Computed values

## Co2BeSi2 (P-4c2)
DFT-r2SCAN results
formation energy: -0.2 eV/atom